{"formula": "Ga7Te10", "sg": "R32", "case": "Cl substituting for Te (site 2 of 5), 1 in 20", "xc": "DFT (PBE)", "substitution energy E_sub [eV]": -0.38}